Computed values

With harmonic transition-state theory on r2SCAN+rVV10//rev-vdW-DF2, we obtain for the reaction Ti(HN(CH3)2)(N(CH3)2)2Cp(NH)* → Ti(N(CH3)2)2Cp(NH)* + HN(CH3)2* on N/Ti-terminated TiN(100) (remark: the same calculation in rev-vdW-DF2 missed its lab check on barriers; only an estimate, as no saddle converged) a log10 of the forward rate constant in s⁻¹ (200 °C) of 11.3, a log10 of the forward rate constant in s⁻¹ (300 °C) of 11.8, a log10 of the forward rate constant in s⁻¹ (400 °C) of 12.2 and a log10 of the backward rate constant in s⁻¹ (300 °C, per site at unit coverages) of 6.1.
Calculations on the reaction Mo(C6H6)2* → Mo(cyclo[CCHCHCHCHCH])(C6H6)* + H* on Si-terminated tetragonal MoSi2(112) precovered with 6.1 Cl per nm² (A = 1.65 nm²) with harmonic transition-state theory on RPBE//rev-vdW-DF2 (remark: the surface itself rearranges; includes a transfer of charge that depends on the cell, and is probably overstated; the layer rearranges into a higher form than its reference, and a lower one may exist; the search may have missed a lower arrangement of the layer; may include a further rebuilding of the surface; only an estimate, as no saddle converged; may be too fast, as any rise to the separated fragments isn't counted) yield a log10 of the forward rate constant in s⁻¹ (200 °C) of -19.5, a log10 of the forward rate constant in s⁻¹ (300 °C) of -14.1 and a log10 of the forward rate constant in s⁻¹ (400 °C) of -10.4.
Calculations on the reaction Hf(HN(CH3)2)(N(CH3)2)3(NH2)* → Hf(N(CH3)2)3(NH2)* + HN(CH3)2* on Hf/N-terminated HfN(100) with harmonic transition-state theory on r2SCAN+rVV10//rev-vdW-DF2 (remark: the same calculation in rev-vdW-DF2 missed its lab check on barriers) yield a log10 of the forward rate constant in s⁻¹ (200 °C) of 5.1, a log10 of the forward rate constant in s⁻¹ (300 °C) of 6.5, a log10 of the forward rate constant in s⁻¹ (400 °C) of 7.5 and a log10 of the backward rate constant in s⁻¹ (300 °C, per site at unit coverages) of -1.6.
With harmonic transition-state theory on RPBE//rev-vdW-DF2, we obtain for the reaction Si3H8* → SiH3SiHSiH3* + H* on Si-terminated MnP-type RhSi(011) (axes b < a < c) precovered with 4.4 PF3 per nm² (A = 1.58 nm²) (remark: it may split as it lands; the reactant is unbound in this method, so this means little) a log10 of the forward rate constant in s⁻¹ (200 °C) of -7.5, a log10 of the forward rate constant in s⁻¹ (300 °C) of -4.4 and a log10 of the forward rate constant in s⁻¹ (400 °C) of -2.2.
Calculations on the reaction Al(C2H5)2(acac)* → Al(C2H5)2* + acac* on Al-terminated NiAl(100) (acac: acetylacetonate) with harmonic transition-state theory on optB88-vdW//rev-vdW-DF2 (remark: the same calculation in rev-vdW-DF2 missed its lab check on barriers; only an estimate, as no saddle converged) yield a log10 of the forward rate constant in s⁻¹ (200 °C) of 3.0, a log10 of the forward rate constant in s⁻¹ (300 °C) of 5.0, a log10 of the forward rate constant in s⁻¹ (400 °C) of 6.4, a log10 of the backward rate constant in s⁻¹ (300 °C, per site at unit coverages) of 5.7 and a log10 of the reaction probability per collision from the gas (300 °C) of 0.0.
With harmonic transition-state theory on r2SCAN+rVV10//rev-vdW-DF2, we obtain for Cp ligand loss from Al(CH₃CH(CH₂)CH₃)(Cp)* to give Al(CH₃CH(CH₂)CH₃)* and adsorbed Cp on Al/Rh-terminated RhAl(110) (remark: the same calculation in rev-vdW-DF2 missed its lab check on barriers; an adsorbate's ring lies on the surface, and has nearly left its metal) a log10 of the forward rate constant in s⁻¹ (200 °C) of 9.9, a log10 of the forward rate constant in s⁻¹ (300 °C) of 10.5 and a log10 of the forward rate constant in s⁻¹ (400 °C) of 11.0.
Calculations on the reaction Cu(hfac)(cod)* → Cu(cyclo[CCH2CH2CHCHCH2CH2CH])(hfac)* + H* on Al-terminated θ-CuAl2(001) precovered with 21.9 Cu per nm² (1.83 nm² cell, cod: 1,5-cyclooctadiene, hfac: hexafluoroacetylacetonate) with harmonic transition-state theory on rev-vdW-DF2 (remark: this method missed its lab check on clean surfaces' barriers; the surface itself rearranges; the layer rearranges into a lower form than its reference; an adsorbed state may be short-lived; it may split as it lands; counts from the reactant's rearranged layer; the layer is metastable; may be too fast, as any rise to the separated fragments isn't counted) yield a log10 of the forward rate constant in s⁻¹ (200 °C) of 4.6, a log10 of the forward rate constant in s⁻¹ (300 °C) of 6.0 and a log10 of the forward rate constant in s⁻¹ (400 °C) of 7.0.
Calculations on the reaction Ti(N(CH3)2)2Cl2* → Ti(N(CH3)2)Cl2* + N(CH3)2* on Si-terminated C54-TiSi2(111) precovered with 8.8 Si per nm² (1.36 nm² cell) with harmonic transition-state theory on optB88-vdW//rev-vdW-DF2 (remark: the same calculation in rev-vdW-DF2 missed its lab check on clean surfaces' barriers; DFT didn't follow the whole path; may be too fast, as any rise to the separated fragments isn't counted) yield a log10 of the forward rate constant in s⁻¹ (200 °C) of 8.6, a log10 of the forward rate constant in s⁻¹ (300 °C) of 9.2, a log10 of the forward rate constant in s⁻¹ (400 °C) of 9.6 and a log10 of the reaction probability per collision from the gas (300 °C) of -2.2.
Calculations on the reaction N2H4* → NH2NH* + H* on Ru(0001) precovered with 5.9 C2H5 per nm² (1.02 nm² cell) with harmonic transition-state theory on rev-vdW-DF2 (remark: this method missed its lab check on clean surfaces' barriers) yield a log10 of the forward rate constant in s⁻¹ (200 °C) of 9.4, a log10 of the forward rate constant in s⁻¹ (300 °C) of 10.1, a log10 of the forward rate constant in s⁻¹ (400 °C) of 10.6 and a log10 of the backward rate constant in s⁻¹ (300 °C, per site at unit coverages) of 1.3.
Calculations on the decomposition of SiH₂I₂* to SiHI₂* + H* over Ni/Si-terminated NiSi(111) in the presence of preadsorbed atomic iodine (5.2 atoms/nm²) (A = 1.16 nm²) with harmonic transition-state theory on rev-vdW-DF2 (remark: this method missed its lab check on clean surfaces' barriers; it may split as it lands; the layer rearranges into a higher form than its reference, and a lower one may exist) yield a log10 of the forward rate constant in s⁻¹ (200 °C) of 5.2, a log10 of the forward rate constant in s⁻¹ (300 °C) of 6.4 and a log10 of the forward rate constant in s⁻¹ (400 °C) of 7.2.
With harmonic transition-state theory on RPBE//rev-vdW-DF2, we obtain for SiH₃CH₃_ad → CH₃_ad + SiH₃_ad on Br-precovered NbSi₂(101̄2) (Si-term., 6.5 Br_ad/nm²) (A = 1.53 nm²) (remark: the surface itself rearranges; an adsorbed state may be short-lived; the layer rearranges into a higher form than its reference, and a lower one may exist; the reactant is unbound in this method, so this means little) a log10 of the forward rate constant in s⁻¹ (200 °C) of -14.4, a log10 of the forward rate constant in s⁻¹ (300 °C) of -10.1 and a log10 of the forward rate constant in s⁻¹ (400 °C) of -7.1.
With harmonic transition-state theory on optB88-vdW//rev-vdW-DF2, we obtain for CH₃CH₂I* decomposition to C₂H₅* + I* over Mo(110) in the presence of coadsorbed ethylcyclopentadienyl (EtCp) at 2.3 nm⁻² (A = 1.75 nm²) (remark: the same calculation in rev-vdW-DF2 missed its lab check on clean surfaces' barriers; the barrier may be too high, as the path starts above the reactants' lowest state; the barrier may be too low, as DFT didn't follow the whole path) a log10 of the forward rate constant in s⁻¹ (200 °C) of 9.5, a log10 of the forward rate constant in s⁻¹ (300 °C) of 10.1, a log10 of the forward rate constant in s⁻¹ (400 °C) of 10.6 and a log10 of the backward rate constant in s⁻¹ (300 °C, per site at unit coverages) of -4.7.
With harmonic transition-state theory on r2SCAN+rVV10//rev-vdW-DF2, we obtain for the reaction cyclo[CH2CH2CH2CH2CH2CH2]* → cyclo[CH2CH2CH2CH2CH2CH]* + H* on Rh(100) (remark: the same calculation in rev-vdW-DF2 missed its lab check on barriers) a log10 of the forward rate constant in s⁻¹ (200 °C) of 9.3, a log10 of the forward rate constant in s⁻¹ (300 °C) of 9.9, a log10 of the forward rate constant in s⁻¹ (400 °C) of 10.3, a log10 of the backward rate constant in s⁻¹ (300 °C, per site at unit coverages) of 7.3 and a log10 of the reaction probability per collision from the gas (300 °C) of 0.0.
With harmonic transition-state theory on r2SCAN+rVV10//rev-vdW-DF2, we obtain for the reaction SiH3CH3* → CH3* + SiH3* on Si-terminated CoSi2(111) precovered with 9.9 Cl per nm² (1.12 nm² cell) (remark: the same calculation in rev-vdW-DF2 missed its lab check on clean surfaces' barriers; the surface itself rearranges; the layer has a lower arrangement that the search missed; may include a further rebuilding of the surface; no saddle, and the path may rise further) a log10 of the forward rate constant in s⁻¹ (200 °C) of -21.6, a log10 of the forward rate constant in s⁻¹ (300 °C) of -15.2 and a log10 of the forward rate constant in s⁻¹ (400 °C) of -10.7.
Calculations on H atom transfer from adsorbed AlH(CH₃)₂ to the Al-terminated Ni₂Al₃(101̄1) surface, leaving Al(CH₃)₂* with harmonic transition-state theory on RPBE//rev-vdW-DF2 yield a log10 of the forward rate constant in s⁻¹ (200 °C) of 5.1, a log10 of the forward rate constant in s⁻¹ (300 °C) of 6.4, a log10 of the forward rate constant in s⁻¹ (400 °C) of 7.2, a log10 of the backward rate constant in s⁻¹ (300 °C, per site at unit coverages) of 7.8 and a log10 of the reaction probability per collision from the gas (300 °C) of -0.1.
With harmonic transition-state theory on RPBE//rev-vdW-DF2, we obtain for the reaction Si3H8* → SiH3SiH2SiH2* + H* on Co/Si-terminated CoSi(100) precovered with 1.3 iPr-amd per nm² (1.56 nm² cell, iPr-amd: N,N'-diisopropylacetamidinate) (remark: an adsorbate has partly split; an adsorbed state may be short-lived; it may split as it lands; no saddle, as the path falls straight to the products) a log10 of the forward rate constant in s⁻¹ (200 °C) of 11.3, a log10 of the forward rate constant in s⁻¹ (300 °C) of 11.6 and a log10 of the forward rate constant in s⁻¹ (400 °C) of 11.8.
With harmonic transition-state theory on optB88-vdW//rev-vdW-DF2, we obtain for Pt(CH₂CCH₂)(a) → Pt(a) + CH₂CCH₂(a) on the (111) face of platinum (remark: the same calculation in rev-vdW-DF2 missed its lab check on barriers; the saddle has no imaginary mode on a rigid slab) a log10 of the forward rate constant in s⁻¹ (200 °C) of 5.7, a log10 of the forward rate constant in s⁻¹ (300 °C) of 6.9, a log10 of the forward rate constant in s⁻¹ (400 °C) of 7.8 and a log10 of the backward rate constant in s⁻¹ (300 °C, per site at unit coverages) of 9.6.
Calculations on the dissociation of adsorbed CH₃CH₂CH₂CH into adsorbed CH₃CH₂CH₂C and H on Ir(100) with harmonic transition-state theory on r2SCAN+rVV10//rev-vdW-DF2 (remark: the same calculation in rev-vdW-DF2 missed its lab check on barriers) yield a log10 of the forward rate constant in s⁻¹ (200 °C) of 12.9, a log10 of the forward rate constant in s⁻¹ (300 °C) of 12.9, a log10 of the forward rate constant in s⁻¹ (400 °C) of 12.8 and a log10 of the backward rate constant in s⁻¹ (300 °C, per site at unit coverages) of 3.3.
With harmonic transition-state theory on optB88-vdW//rev-vdW-DF2, we obtain for the reaction ScCp3* → Sc(cyclo[CCHCHCHCH])Cp2* + H* on Sc/Si-terminated ScSi(010) (axes c < a < b) (remark: the same calculation in rev-vdW-DF2 missed its lab check on barriers; an adsorbate's ring lies on the surface, and has nearly left its metal) a log10 of the forward rate constant in s⁻¹ (200 °C) of 10.1, a log10 of the forward rate constant in s⁻¹ (300 °C) of 10.6, a log10 of the forward rate constant in s⁻¹ (400 °C) of 10.9 and a log10 of the backward rate constant in s⁻¹ (300 °C, per site at unit coverages) of 2.5.
Calculations on the reaction CuCl* + H* → Cu* + HCl* on Al/Cu-terminated η2-CuAl(001) (axes b < c < a) with harmonic transition-state theory on optB88-vdW//rev-vdW-DF2 (remark: the same calculation in rev-vdW-DF2 missed its lab check on barriers; only an estimate, as no saddle converged) yield a log10 of the forward rate constant in s⁻¹ (200 °C, per site at unit coverages) of -7.3, a log10 of the forward rate constant in s⁻¹ (300 °C, per site at unit coverages) of -3.7, a log10 of the forward rate constant in s⁻¹ (400 °C, per site at unit coverages) of -1.1 and a log10 of the backward rate constant in s⁻¹ (300 °C, per site at unit coverages) of 12.6.
With harmonic transition-state theory on optB88-vdW//rev-vdW-DF2, we obtain for the reaction Ru(chd)(CO)3* → Ru(CO)3* + chd* on Al-terminated RuAl(100) precovered with 1.9 CH3CH(CH2)CH3 per nm² (1.61 nm² cell, chd: 1,3-cyclohexadiene) (remark: the same calculation in rev-vdW-DF2 missed its lab check on clean surfaces' barriers; a lower path may have been missed; DFT didn't follow the whole path; may be too fast, as any rise to the separated fragments isn't counted) a log10 of the forward rate constant in s⁻¹ (200 °C) of 7.1, a log10 of the forward rate constant in s⁻¹ (300 °C) of 8.2 and a log10 of the forward rate constant in s⁻¹ (400 °C) of 9.0.
With harmonic transition-state theory on rev-vdW-DF2, we obtain for the W(CH₃)₆* → W(CH₃)₅* + CH₃* step on Si-terminated tetragonal-phase WSi₂(112) at an Cl pre-coverage of 6.4 nm⁻² (A = 1.24 nm²) (remark: this method missed its lab check on clean surfaces' barriers; the surface itself rearranges; an adsorbed state may be short-lived; only a state on top of the layer, and a chemisorbed one may have been missed; the layer has a lower arrangement that the search missed; the layer rearranges into a higher form than its reference, and a lower one may exist; may include a further rebuilding of the surface; no saddle, as the path falls straight to the products; may be too fast, as any rise to the separated fragments isn't counted; further bonds break past the saddle) a log10 of the forward rate constant in s⁻¹ (200 °C) of 11.0, a log10 of the forward rate constant in s⁻¹ (300 °C) of 11.0 and a log10 of the forward rate constant in s⁻¹ (400 °C) of 11.1.
With harmonic transition-state theory on r2SCAN+rVV10//rev-vdW-DF2, we obtain for the decomposition Al(CH₃CH(CH₂)CH₃)3(a) → Al(CH₃CH(CH₂)CH₃)2(a) + CH₃CH(CH₂)CH₃(a) on pre-covered Al/Sc-terminated Al₃Sc(111), 6.9 Br nm⁻² (A = 2.03 nm²) (remark: the same calculation in rev-vdW-DF2 missed its lab check on clean surfaces' barriers; may be too fast, as any rise to the separated fragments isn't counted) a log10 of the forward rate constant in s⁻¹ (200 °C) of -2.3, a log10 of the forward rate constant in s⁻¹ (300 °C) of 0.1, a log10 of the forward rate constant in s⁻¹ (400 °C) of 1.8 and a log10 of the reaction probability per collision from the gas (300 °C, if the layer doesn't block it) of -11.4.
Calculations on the reaction Si3H8* → SiH3SiHSiH3* + H* on Si-terminated Mo3Si(110) precovered with 3.0 CO per nm² (1.35 nm² cell) with harmonic transition-state theory on optB88-vdW//rev-vdW-DF2 (remark: the same calculation in rev-vdW-DF2 missed its lab check on clean surfaces' barriers; it may split as it lands) yield a log10 of the forward rate constant in s⁻¹ (200 °C) of 7.8, a log10 of the forward rate constant in s⁻¹ (300 °C) of 8.7 and a log10 of the forward rate constant in s⁻¹ (400 °C) of 9.4.